Relaxed structures from a DFT study of interstitial H near the interface of pseudomorphic In0.5Ga0.5P on GaAs(001)

They can include metastable forms and reference structures, such as a clean host or a free molecule. Learned potentials proposed many of the starting structures, and made any amorphous part.

A periodic cell (As96Ga152HIn40P96, net moment 1 μB), relaxed in HSE06:
385
Lattice="11.3359 11.3359 0 -11.3359 11.3359 0 0 0 33.8213" pbc="T T T"
Ga -0.001 -0.001 0.646
Ga -2.834 2.833 0.615
Ga 2.834 2.834 0.614
Ga -5.666 5.666 0.647
Ga 0 5.668 0.647
Ga 5.668 5.667 0.647
Ga -8.502 8.501 0.614
Ga -2.833 8.5 0.615
Ga 2.834 8.502 0.616
Ga 8.501 8.501 0.615
Ga -5.668 11.335 0.647
Ga 0.001 11.334 0.648
Ga 5.667 11.335 0.648
Ga -2.834 14.169 0.615
Ga 2.834 14.167 0.617
Ga 0 17.002 0.647
As 1.406 1.438 2.049
As -1.406 4.23 2.05
As -4.261 7.105 2.05
As -7.074 9.897 2.049
As -4.262 12.773 2.05
As 7.074 12.774 2.05
As -7.075 15.565 2.05
As 4.263 15.565 2.05
As 1.406 18.441 2.049
As -1.406 21.233 2.049
As 1.406 7.106 2.05
As 7.073 7.105 2.05
As -1.406 9.897 2.05
As 4.261 9.897 2.052
As 1.406 12.772 2.052
As -1.406 15.565 2.05
Ga -2.834 5.668 3.445
Ga 2.834 5.668 3.445
Ga -8.502 11.336 3.444
Ga -2.834 11.335 3.445
Ga 2.834 11.335 3.447
Ga 8.502 11.336 3.445
Ga -2.834 17.003 3.445
Ga 2.834 17.003 3.444
Ga 0 2.834 3.486
Ga -5.668 8.502 3.486
Ga 0 8.502 3.487
Ga 5.668 8.501 3.487
Ga -5.668 14.17 3.486
Ga 0 14.169 3.487
Ga 5.668 14.17 3.487
Ga 0 19.838 3.486
As -4.246 4.259 4.885
As 1.422 4.259 4.884
As -1.422 7.077 4.885
As 4.246 7.077 4.885
As -9.914 9.927 4.884
As -4.246 9.927 4.884
As 1.422 9.926 4.886
As 7.09 9.927 4.885
As -7.091 12.745 4.884
As -1.422 12.744 4.885
As 4.246 12.745 4.885
As 9.914 12.745 4.884
As -4.246 15.595 4.885
As 1.422 15.594 4.884
As -1.422 18.413 4.884
As 4.246 18.413 4.884
Ga 0 0.001 6.304
Ga -2.834 2.834 6.301
Ga 2.834 2.834 6.301
Ga -5.668 5.668 6.304
Ga 0 5.668 6.305
Ga 5.668 5.668 6.305
Ga -8.502 8.503 6.3
Ga -2.834 8.502 6.301
Ga 2.834 8.502 6.302
Ga 8.502 8.502 6.301
Ga -5.668 11.336 6.304
Ga 0 11.336 6.305
Ga 5.668 11.336 6.305
Ga -2.834 14.17 6.301
Ga 2.834 14.17 6.301
Ga 0 17.004 6.304
As 1.416 1.419 7.722
As -1.417 4.25 7.722
As 4.251 4.25 7.722
As -4.252 7.087 7.721
As 1.416 7.086 7.722
As 7.084 7.087 7.722
As -7.085 9.918 7.721
As -1.417 9.918 7.722
As 4.252 9.918 7.722
As 9.919 9.918 7.721
As -4.252 12.755 7.721
As 1.416 12.755 7.722
As 7.085 12.755 7.721
As -1.416 15.586 7.721
As 4.252 15.586 7.721
As 1.416 18.423 7.72
Ga 0 2.835 9.14
Ga -2.834 5.669 9.14
Ga 2.834 5.668 9.141
Ga -5.668 8.503 9.14
Ga 0 8.502 9.14
Ga 5.668 8.502 9.14
Ga -8.502 11.337 9.14
Ga -2.835 11.337 9.14
Ga 2.834 11.337 9.14
Ga 8.502 11.337 9.14
Ga -5.668 14.17 9.14
Ga 0 14.171 9.14
Ga 5.668 14.171 9.139
Ga -2.834 17.004 9.14
Ga 2.834 17.005 9.139
Ga 0 19.839 9.139
As -1.417 1.42 10.559
As -4.252 4.251 10.558
As 1.416 4.25 10.559
As -7.085 7.088 10.558
As -1.417 7.087 10.559
As 4.251 7.087 10.559
As -9.92 9.919 10.559
As -4.253 9.919 10.559
As 1.416 9.918 10.558
As 7.085 9.919 10.559
As -7.085 12.756 10.559
As -1.417 12.756 10.558
As 4.252 12.756 10.557
As -4.252 15.586 10.558
As 1.416 15.587 10.557
As -1.416 18.424 10.558
Ga 0 0.001 11.976
Ga -2.835 2.836 11.979
Ga 2.834 2.836 11.98
Ga -5.668 5.67 11.974
Ga -0.001 5.67 11.976
Ga 5.668 5.669 11.975
Ga -8.502 8.504 11.979
Ga -2.835 8.503 11.978
Ga 2.834 8.503 11.979
Ga 8.503 8.504 11.978
Ga -5.669 11.337 11.976
Ga -0.001 11.337 11.974
Ga 5.668 11.338 11.975
Ga -2.834 14.171 11.979
Ga 2.835 14.172 11.976
Ga 0.001 17.006 11.975
As -1.423 4.261 13.396
As 4.246 4.261 13.396
As -4.247 7.079 13.395
As 1.421 7.079 13.396
As -7.091 9.929 13.396
As -1.423 9.929 13.395
As 4.246 9.929 13.394
As 9.914 9.929 13.396
As -9.915 12.747 13.396
As -4.247 12.747 13.396
As 1.422 12.746 13.39
As 7.089 12.747 13.396
As -1.422 15.596 13.394
As 4.246 15.597 13.395
As -4.245 18.415 13.394
As 1.422 18.415 13.396
Ga -0.001 2.836 14.794
Ga -2.836 5.671 14.835
Ga 2.834 5.671 14.835
Ga -5.668 8.504 14.793
Ga -0.002 8.504 14.793
Ga 5.669 8.505 14.791
Ga -8.503 11.339 14.836
Ga -2.835 11.337 14.835
Ga 2.832 11.339 14.832
Ga 8.501 11.338 14.835
Ga -5.668 14.172 14.794
Ga 0.002 14.17 14.788
Ga 5.667 14.173 14.793
Ga -2.833 17.006 14.834
Ga 2.834 17.006 14.835
Ga 0 19.84 14.794
As -1.407 1.441 16.231
As 1.405 4.234 16.231
As -7.075 7.109 16.231
As -1.409 7.11 16.23
As 4.263 7.111 16.228
As -4.264 9.9 16.231
As 1.404 9.903 16.228
As 7.073 9.9 16.23
As -7.075 12.777 16.232
As -1.402 12.776 16.226
As 4.258 12.777 16.228
As -4.26 15.569 16.229
As 1.406 15.565 16.227
As 7.072 15.569 16.231
As -1.406 18.444 16.23
As 1.405 21.237 16.232
Ga -0.002 0.003 17.635
Ga -5.67 5.671 17.635
Ga -0.003 5.672 17.632
Ga 5.669 5.673 17.63
Ga -5.669 11.338 17.634
Ga -0.001 11.339 17.634
Ga 5.663 11.338 17.629
Ga 0 17.002 17.629
Ga -2.835 2.838 17.665
Ga 2.834 2.84 17.666
Ga -8.502 8.506 17.667
Ga -2.837 8.505 17.667
Ga 2.834 8.51 17.66
Ga 8.502 8.504 17.665
Ga -2.827 14.173 17.659
Ga 2.832 14.172 17.666
P -4.183 12.67 18.95
P -1.476 4.339 18.963
P 4.196 4.343 18.957
P -4.198 7.006 18.963
P 1.472 7.012 18.952
P -7.146 10.008 18.965
P -1.475 10.005 18.962
P 4.193 10.006 18.961
P 9.861 10.004 18.962
P -9.863 12.674 18.961
P 1.472 12.672 18.963
P 7.133 12.673 18.954
P -1.472 15.673 18.96
P 4.192 15.673 18.962
P -4.193 18.34 18.961
P 1.475 18.333 18.954
In -5.65 14.176 20.347
In 0.002 2.839 20.366
Ga -2.838 5.673 20.401
Ga 2.836 5.688 20.386
In -5.672 8.507 20.37
In -0.001 8.505 20.367
In 5.668 8.506 20.365
Ga -8.506 11.345 20.406
Ga -2.835 11.338 20.401
Ga 2.833 11.338 20.401
Ga 8.488 11.337 20.389
In -0.001 14.172 20.369
In 5.664 14.172 20.367
Ga -2.831 17.007 20.4
Ga 2.833 17.007 20.401
In 0.004 19.831 20.358
P -4.137 4.241 21.798
P 1.531 4.268 21.782
P -1.548 7.112 21.797
P 4.126 7.111 21.798
P -9.809 9.9 21.795
P -4.131 9.906 21.801
P 1.541 9.902 21.8
P 7.208 9.903 21.8
P -7.19 12.793 21.778
P -1.544 12.774 21.8
P 4.123 12.774 21.8
P 9.76 12.795 21.782
P -4.123 15.571 21.796
P 1.541 15.571 21.801
P -1.542 18.443 21.799
P 4.117 18.449 21.801
Ga -2.85 2.849 23.237
Ga 2.876 2.917 23.183
In -5.676 5.677 23.198
In -0.012 5.68 23.203
In 5.675 5.677 23.192
Ga -8.508 8.513 23.239
Ga -2.839 8.508 23.232
Ga 2.832 8.505 23.233
Ga 8.492 8.496 23.232
In -5.677 11.342 23.201
In -0.002 11.338 23.199
In 5.665 11.338 23.199
In 11.237 11.301 23.157
Ga -2.835 14.173 23.233
Ga 2.832 14.173 23.234
In -0.002 17.007 23.2
H -8.782 11.678 23.561
P -9.602 12.544 24.43
P -1.523 4.246 24.632
P 4.149 4.282 24.643
P -4.128 7.07 24.631
P 1.527 7.084 24.635
P -1.532 9.927 24.634
P 4.136 9.926 24.634
P -4.139 12.748 24.634
P 1.528 12.749 24.635
P 7.192 12.75 24.636
P -1.53 15.594 24.635
P 4.135 15.596 24.635
P -4.14 18.415 24.637
P 1.529 18.417 24.636
P -7.176 9.906 24.653
P 9.778 9.912 24.655
In 0.033 2.786 26.008
Ga -2.826 5.659 26.05
In -5.671 14.166 26.049
Ga 2.832 5.679 26.058
In -5.651 8.481 26.055
In -0.003 8.505 26.052
In 5.664 8.503 26.052
Ga -8.458 11.285 26.137
Ga -2.836 11.336 26.054
Ga 2.832 11.337 26.053
Ga 8.486 11.341 26.065
In -0.001 14.17 26.052
In 5.664 14.173 26.053
Ga -2.835 17.002 26.054
Ga 2.833 17.005 26.056
In 0.003 19.837 26.054
P 1.537 4.239 27.453
P -4.136 4.254 27.469
P -1.526 7.075 27.468
P 4.137 7.084 27.474
P -9.817 9.905 27.505
P -4.134 9.919 27.472
P 1.528 9.926 27.47
P 7.188 9.923 27.476
P -1.531 12.748 27.47
P 4.136 12.749 27.47
P 9.809 12.745 27.464
P -7.183 12.754 27.498
P -4.142 15.591 27.469
P 1.527 15.592 27.471
P -1.531 18.416 27.471
P 4.141 18.41 27.475
Ga -2.832 2.83 28.868
Ga 2.834 2.839 28.882
In 0.004 5.653 28.891
In 5.667 5.668 28.905
Ga -2.829 8.498 28.871
Ga 2.831 8.504 28.873
Ga 8.499 8.502 28.872
In -5.655 11.328 28.919
In -0.001 11.336 28.906
In 5.662 11.338 28.91
In 11.325 11.34 28.916
Ga -2.835 14.17 28.87
Ga 2.832 14.17 28.871
In -0.002 17.003 28.906
In 5.671 16.998 28.907
Ga 2.837 19.822 28.888
P -1.541 4.229 30.299
P 4.127 4.235 30.309
P -4.124 7.102 30.303
P 1.54 7.097 30.298
P -7.208 9.896 30.309
P -1.54 9.898 30.305
P 4.122 9.9 30.307
P 9.788 9.897 30.309
P -9.795 12.772 30.307
P -4.119 12.772 30.31
P 1.541 12.772 30.304
P 7.209 12.77 30.305
P -1.544 15.567 30.304
P 4.126 15.564 30.306
P -4.127 18.439 30.304
P 1.541 18.43 30.313
In -0.002 2.835 31.736
Ga -2.832 5.666 31.7
Ga 2.833 5.67 31.704
In -5.665 8.498 31.738
In 0.002 8.497 31.732
In 5.666 8.502 31.735
Ga -8.502 11.335 31.703
Ga -2.829 11.334 31.706
Ga 2.832 11.336 31.704
Ga 8.498 11.335 31.706
In -5.668 14.169 31.736
In -0.001 14.169 31.735
In 5.668 14.167 31.737
Ga -2.835 17.003 31.702
Ga 2.835 16.997 31.708
In -0.001 19.836 31.737
P -4.193 4.334 33.139
P 1.473 4.335 33.141
P -1.473 7 33.14
P 4.194 7.002 33.142
P -9.863 10.001 33.141
P -4.193 10.001 33.142
P 1.473 10 33.14
P 7.139 10.001 33.143
P -7.142 12.668 33.141
P -1.472 12.668 33.143
P 4.193 12.668 33.142
P 9.861 12.668 33.141
P -4.194 15.67 33.141
P 1.473 15.666 33.144
P -1.475 18.335 33.142
P 4.195 18.335 33.142

A periodic cell (As96Ga152HIn40P96, charge -1), relaxed in HSE06:
385
Lattice="11.3359 11.3359 0 -11.3359 11.3359 0 0 0 33.8213" pbc="T T T"
Ga 0.001 -0.001 0.641
Ga -2.837 2.835 0.613
Ga 2.833 2.837 0.608
Ga -5.67 5.668 0.644
Ga -0.001 5.669 0.643
Ga 5.67 5.67 0.645
Ga -8.504 8.503 0.608
Ga -2.836 8.504 0.61
Ga 2.834 8.508 0.617
Ga 8.503 8.503 0.609
Ga -5.668 11.338 0.641
Ga 0.001 11.338 0.647
Ga 5.672 11.335 0.643
Ga -2.834 14.173 0.612
Ga 2.833 14.171 0.612
Ga 0 17.006 0.642
As 1.406 1.44 2.046
As -1.408 4.231 2.049
As -4.262 7.107 2.049
As 1.405 7.108 2.05
As 7.075 7.109 2.05
As -7.075 9.899 2.046
As -1.407 9.899 2.049
As -4.262 12.775 2.048
As -7.075 15.568 2.048
As -1.405 15.568 2.05
As 1.406 18.443 2.049
As -1.406 21.235 2.049
As 4.263 9.902 2.052
As 1.407 12.776 2.052
As 7.072 12.775 2.051
As 4.262 15.566 2.051
Ga -2.835 5.669 3.443
Ga 2.834 5.669 3.442
Ga -8.502 11.337 3.439
Ga -2.835 11.337 3.442
Ga 2.835 11.339 3.446
Ga 8.502 11.336 3.442
Ga -2.834 17.005 3.443
Ga 2.833 17.005 3.442
Ga 0 2.834 3.482
Ga -5.669 8.504 3.482
Ga -0.001 8.503 3.485
Ga 5.668 8.503 3.485
Ga -5.669 14.171 3.482
Ga -0.001 14.172 3.485
Ga 5.666 14.17 3.487
Ga -0.001 19.838 3.483
As -4.246 4.26 4.885
As 1.421 4.26 4.883
As -1.423 7.078 4.885
As 4.245 7.078 4.884
As -9.914 9.928 4.882
As -4.247 9.928 4.883
As 1.421 9.928 4.885
As 7.09 9.928 4.885
As -7.091 12.746 4.882
As -1.423 12.746 4.884
As 4.246 12.747 4.888
As 9.914 12.746 4.884
As -4.247 15.596 4.883
As 1.422 15.596 4.885
As -1.422 18.414 4.885
As 4.246 18.414 4.883
Ga 0 0.001 6.302
Ga -2.834 2.835 6.3
Ga 2.834 2.834 6.299
Ga -5.669 5.669 6.303
Ga 0 5.668 6.303
Ga 5.668 5.668 6.303
Ga -8.503 8.503 6.299
Ga -2.835 8.503 6.3
Ga 2.833 8.502 6.301
Ga 8.502 8.502 6.3
Ga -5.669 11.337 6.302
Ga -0.001 11.337 6.304
Ga 5.668 11.336 6.305
Ga -2.835 14.171 6.3
Ga 2.833 14.172 6.302
Ga -0.001 17.005 6.304
As 1.416 1.419 7.721
As -1.417 4.25 7.722
As 4.251 4.249 7.721
As -4.253 7.087 7.722
As 1.416 7.086 7.722
As 7.084 7.087 7.721
As -7.085 9.918 7.721
As -1.418 9.918 7.722
As 4.251 9.917 7.722
As 9.92 9.918 7.721
As -4.253 12.755 7.721
As 1.415 12.755 7.722
As 7.085 12.755 7.722
As -1.417 15.586 7.721
As 4.251 15.587 7.722
As 1.416 18.424 7.721
Ga 0 2.834 9.14
Ga -2.835 5.668 9.14
Ga 2.833 5.667 9.14
Ga -5.669 8.503 9.14
Ga -0.001 8.502 9.14
Ga 5.668 8.501 9.14
Ga -8.503 11.336 9.141
Ga -2.836 11.336 9.14
Ga 2.833 11.336 9.14
Ga 8.503 11.336 9.14
Ga -5.669 14.17 9.14
Ga -0.002 14.171 9.14
Ga 5.668 14.171 9.14
Ga -2.835 17.004 9.141
Ga 2.833 17.006 9.14
Ga 0 19.839 9.14
As -1.416 1.418 10.559
As -4.252 4.25 10.559
As 1.416 4.249 10.559
As -7.085 7.088 10.559
As -1.417 7.087 10.559
As 4.251 7.085 10.558
As -4.253 9.918 10.559
As 1.415 9.917 10.558
As 7.085 9.917 10.558
As -7.085 12.754 10.56
As -1.418 12.755 10.559
As 4.251 12.755 10.558
As -4.253 15.585 10.559
As 1.415 15.587 10.558
As -1.417 18.423 10.559
As 1.416 21.254 10.56
Ga 0 0 11.979
Ga -2.834 2.834 11.98
Ga 2.833 2.833 11.982
Ga -5.669 5.669 11.977
Ga -0.001 5.668 11.977
Ga 5.667 5.667 11.978
Ga -8.503 8.502 11.982
Ga -2.835 8.502 11.98
Ga 2.833 8.5 11.979
Ga 8.502 8.502 11.981
Ga -5.669 11.336 11.979
Ga -0.002 11.336 11.976
Ga 5.668 11.336 11.975
Ga -2.836 14.169 11.981
Ga 2.833 14.171 11.978
Ga -0.001 17.004 11.977
As -1.422 4.258 13.396
As 4.245 4.258 13.398
As -4.247 7.077 13.396
As 1.421 7.076 13.396
As -7.091 9.927 13.399
As -1.423 9.927 13.396
As 4.247 9.925 13.392
As 9.913 9.926 13.397
As -9.915 12.744 13.399
As -4.247 12.745 13.398
As 1.42 12.746 13.392
As 7.089 12.744 13.395
As -1.423 15.595 13.396
As 4.245 15.595 13.395
As -4.246 18.412 13.396
As 1.421 18.413 13.397
Ga -0.001 2.834 14.798
Ga -2.835 5.668 14.836
Ga 2.833 5.668 14.839
Ga -5.669 8.501 14.799
Ga -0.001 8.502 14.795
Ga 5.667 8.502 14.794
Ga -8.503 11.336 14.842
Ga -2.835 11.335 14.84
Ga 2.834 11.336 14.829
Ga 8.5 11.335 14.838
Ga -5.67 14.169 14.8
Ga -0.001 14.169 14.795
Ga 5.668 14.17 14.794
Ga -2.835 17.003 14.838
Ga 2.833 17.003 14.838
Ga -0.001 19.838 14.799
As -1.409 1.437 16.231
As 1.406 4.229 16.233
As -7.076 7.104 16.232
As -1.408 7.106 16.23
As 4.262 7.107 16.23
As -4.263 9.898 16.234
As 1.407 9.901 16.225
As 7.073 9.896 16.231
As -7.075 12.773 16.236
As -1.407 12.774 16.232
As 4.261 12.77 16.224
As -4.262 15.566 16.233
As 1.404 15.564 16.231
As 7.073 15.566 16.23
As -1.408 18.44 16.232
As 1.405 21.232 16.235
Ga -5.667 5.668 17.637
Ga -0.002 5.669 17.636
Ga 5.667 5.668 17.638
Ga -5.669 11.334 17.643
Ga 0.002 11.334 17.634
Ga 5.665 11.336 17.633
Ga 11.332 11.336 17.638
Ga -0.003 17.002 17.638
Ga -2.835 2.835 17.669
Ga 2.833 2.834 17.675
Ga -2.835 8.501 17.671
Ga 2.834 8.507 17.663
Ga 8.501 8.499 17.671
Ga -2.836 14.168 17.672
Ga 2.834 14.163 17.662
Ga 2.834 19.835 17.673
P -1.475 4.335 18.961
P 4.195 4.338 18.962
P -4.197 7.003 18.964
P 1.472 7.012 18.952
P -7.143 9.998 18.964
P -1.47 10.003 18.957
P 4.196 10.002 18.962
P 9.86 9.999 18.962
P -9.869 12.668 18.962
P -4.193 12.669 18.964
P 1.475 12.667 18.959
P 7.137 12.669 18.957
P -1.476 15.669 18.965
P 4.195 15.659 18.952
P -4.195 18.335 18.965
P 1.47 18.332 18.961
In 0.003 2.84 20.375
Ga -2.834 5.67 20.402
Ga 2.83 5.681 20.392
In -5.661 8.511 20.384
In -0.002 8.502 20.372
In 5.671 8.504 20.375
Ga -8.505 11.335 20.402
Ga -2.832 11.33 20.403
Ga 2.834 11.334 20.403
Ga 8.497 11.337 20.398
In -5.674 14.164 20.375
In 0.002 14.167 20.37
In 5.669 14.169 20.373
Ga -2.839 16.998 20.411
Ga 2.835 16.989 20.39
In -0.001 19.836 20.375
P -4.124 4.231 21.799
P 1.546 4.254 21.779
P -1.545 7.105 21.801
P 4.128 7.106 21.798
P -9.793 9.89 21.801
P -4.126 9.919 21.802
P 1.542 9.9 21.801
P 7.217 9.899 21.804
P -7.223 12.771 21.787
P -1.538 12.771 21.794
P 4.127 12.769 21.801
P 9.787 12.77 21.788
P -4.129 15.561 21.807
P 1.541 15.566 21.799
P -1.545 18.436 21.801
P 4.126 18.416 21.777
Ga -2.831 2.832 23.234
Ga 2.824 2.842 23.23
In -5.668 5.668 23.201
In 0.002 5.667 23.195
In 5.663 5.666 23.208
Ga -2.842 8.511 23.227
Ga 2.834 8.5 23.235
In -0.003 11.335 23.202
In 5.672 11.334 23.203
In 11.312 11.316 23.191
In -5.698 11.351 23.233
Ga -2.825 14.163 23.242
Ga 2.835 14.169 23.235
In -0.004 17.001 23.206
Ga -2.826 19.836 23.248
Ga 2.82 19.783 23.219
P 1.444 1.472 24.572
P -1.532 4.261 24.634
P 4.129 4.27 24.638
P -4.135 7.079 24.633
P 1.526 7.081 24.636
P -7.176 9.816 24.576
P -1.528 9.92 24.635
P 4.141 9.922 24.636
P -4.11 12.746 24.637
P 1.529 12.747 24.635
P 7.202 12.745 24.636
P -1.529 15.593 24.637
P 4.14 15.589 24.634
P -4.136 18.413 24.637
P 1.511 18.404 24.643
P 9.818 9.905 24.652
H -7.064 12.64 24.749
Ga -8.126 11.706 25.681
Ga -2.836 5.669 26.045
In -5.691 14.144 26.042
In -0.021 2.84 26.073
Ga 2.835 5.671 26.053
In -5.675 8.477 26.064
In -0.002 8.5 26.052
In 5.673 8.499 26.055
Ga -2.827 11.338 26.052
Ga 2.835 11.335 26.052
Ga 8.516 11.335 26.052
In -0.001 14.171 26.055
In 5.673 14.17 26.052
Ga -2.82 17.015 26.064
Ga 2.835 17.007 26.051
In 0.073 19.895 26.112
P -9.675 10.022 27.377
P -4.134 4.255 27.471
P 1.531 4.258 27.478
P -1.534 7.081 27.471
P 4.14 7.081 27.474
P -4.149 9.929 27.467
P 1.529 9.924 27.47
P 7.203 9.923 27.47
P -1.526 12.747 27.476
P 4.14 12.747 27.469
P 9.816 12.729 27.489
P -4.131 15.596 27.453
P 1.53 15.593 27.471
P -1.507 18.436 27.46
P 4.125 18.41 27.486
P -7.173 12.807 27.576
Ga 2.78 19.88 28.828
Ga 2.822 2.853 28.921
In -0.001 5.669 28.902
Ga -2.844 8.508 28.863
Ga 2.836 8.502 28.871
In -11.267 11.277 28.851
In -5.672 11.328 28.932
In 0.001 11.336 28.906
In 5.673 11.334 28.9
Ga -2.838 14.181 28.863
Ga 2.833 14.171 28.868
Ga 8.508 14.161 28.867
In -5.657 16.996 28.895
In 0 17.014 28.903
In 5.663 17.002 28.902
Ga -2.818 19.838 28.87
P -1.545 4.233 30.304
P 4.128 4.258 30.325
P -4.13 7.105 30.302
P 1.54 7.108 30.306
P -7.224 9.886 30.308
P -1.546 9.901 30.303
P 4.128 9.902 30.304
P 9.809 9.911 30.291
P -9.813 12.766 30.315
P -4.117 12.775 30.309
P 1.544 12.772 30.305
P 7.21 12.771 30.305
P -1.541 15.571 30.302
P 4.125 15.564 30.307
P -4.122 18.441 30.3
P 1.548 18.444 30.299
In -0.007 2.83 31.734
Ga -2.836 5.67 31.696
Ga 2.835 5.683 31.712
In -5.676 8.502 31.729
In -0.004 8.505 31.73
In 5.673 8.501 31.728
Ga -8.501 11.339 31.695
Ga -2.831 11.342 31.703
Ga 2.836 11.337 31.701
Ga 8.512 11.334 31.69
In -5.667 14.172 31.73
In 0 14.174 31.73
In 5.668 14.168 31.732
Ga -2.832 17.006 31.698
Ga 2.831 17.008 31.695
In 0 19.838 31.721
P -4.196 4.336 33.14
P 1.47 4.338 33.14
P -1.476 7.003 33.139
P 4.196 7.013 33.149
P -9.863 10.002 33.138
P -4.195 10.003 33.138
P 1.473 10.004 33.141
P 7.146 10.004 33.136
P -7.141 12.672 33.14
P -1.469 12.672 33.144
P 4.195 12.669 33.143
P 9.857 12.67 33.145
P -4.193 15.673 33.141
P 1.475 15.671 33.14
P -1.472 18.34 33.139
P 4.193 18.335 33.142
